[r2SCAN+rVV10] cesium copper oxide CsCu3O2 (space group P-3m1), zinc atom occupying a copper lattice site, 1 out of 18: computed width of the largest electronic gap close to EF = 1.047 eV, computed electronic gap between occupied and empty levels = 0.346 eV
[SevenNet-l3i5 (machine-learned potential)] titanium vanadium nitride TiVN2 (space group P4/mmm): mean atomic volume = 9.3 Å3/atom
[revTPSS] BeBaPH (space group P3m1): mean atomic volume = 17.2 Å3/atom
[DFT (PBEsol)] cesium gold selenide CsAuSe3 (space group C2/c), (010)-oriented surface, thickness t = 13.1 Å: EA = 4.05 eV
[PET-OMat-S (machine-learned potential)] cobalt bismuth oxide Co2BiO6 (space group P-31m), (11-20)-oriented surface, thickness t = 7.3 Å: E_surf = 0.87 J/m²
[DFT (LDA)] B7P2As3Sb2 (space group R3m), nickel atom occupying a boron lattice site (next to 1 As and 3 P), 1 out of 28 (remark: doubtful): total spin magnetic moment of the cell = 0.000 Bohr magnetons, maximum site-projected spin moment = 0.000 Bohr magnetons
[r2SCAN+SOC] intermetallic CaNb2Ir2 (space group I4/mmm): mean density of states in a window of roughly ±0.4 eV centred on EF = 0.493 states/eV per atom
[rev-vdW-DF2] rock-salt ZrC (space group Fm-3m), molybdenum atom occupying a zirconium lattice site, 1 out of 16 (remark: doubtful: it includes the strain energy of another functional's geometry): energy of substitution = 1.95 eV
[hybrid DFT (HSE06)] BiSc2SbTe6 (space group Pm), 2D slab, 2 monolayers (remark: doubtful): EA = 5.74 eV
[DFT (r2SCAN)] FePd2Cu (space group P4/mmm), (110) surface, 5.8 Å film: mean density of states in a window of roughly ±0.2 eV centred on EF = 0.570 states/eV per atom, maximum site-projected spin moment = 3.469 Bohr magnetons
[PET-OMat-S (machine-learned potential)] intermetallic Au5Ag4In6 (space group Cm), zinc atom occupying an indium lattice site (site 1 of 6), 1 out of 18: energy of substitution = 0.40 eV
[HLE17] (100) Ag3AsSe4 surface (space group Pmn2_1), thickness t = 11.9 Å: valence band maximum below the vacuum level = 6.28 eV
[vdW-DF3-opt1] (010) Al4GaAsSb4 surface (space group Imm2), thickness t = 10.7 Å: valence band maximum below the vacuum level = 4.99 eV
[DFT (PBEsol)] CdSn3Te4 (space group P4/mmm), (110) surface, 9.3 Å film: mean density of states in a window of roughly ±0.2 eV centred on EF = 0.098 states/eV per atom
[DFT (r2SCAN)] ZrIr6Al5 (space group Cmmm): formation energy per atom = -1.01 eV per atom
[DFT (LDA)] CdSn2SeTe2 (space group C2): computed bandgap energy = 0.00 eV
[hybrid DFT (HSE06)] cadmium mercury zinc sulfide CdHg2ZnS4 (space group I-42m), (100)-oriented surface, thickness t = 14.3 Å: EA = 5.42 eV
[hybrid DFT (HSE06)] (110) intermetallic PdAu4Ag4 surface (space group I4/mmm), thickness t = 12.2 Å (remark: doubtful: it includes the strain energy of another functional's geometry): E_surf = 0.92 J/m²
[DFT (LDA)] cadmium mercury zinc selenide Cd2HgZn2Se5 (space group R3m), (11-20)-oriented surface, thickness t = 4.2 Å: computed Eg (direct) = 1.872 eV
[DFT (PBEsol)] scandium boride ScB4 (space group P4/mbm), (100)-oriented surface, thickness t = 13.8 Å: E_surf = 2.65 J/m²
[DFT (PBEsol)] (110) intermetallic AgCuAl3 surface (space group I4mm), thickness t = 5.9 Å: mean density of states in a window of roughly ±0.2 eV centred on EF = 0.509 states/eV per atom
[hybrid DFT (HSE06)] Al8P5Bi2As (space group Pm): computed bandgap energy = 0.61 eV
[MACE-MPA-0 (machine-learned potential)] aluminum niobium oxide AlNbO4 (space group C2/c), (010)-oriented surface, thickness t = 5.0 Å: E_surf = 1.11 J/m²
[DFT (r2SCAN)] V5Cr (space group P63/mmc): unit-cell edge length a = 4.953 Å, c = 7.512 Å, mass per unit volume = 6.382 g/cm^3, avg. NN distance rNN = 2.494 Å, min. internuclear distance = 2.375 Å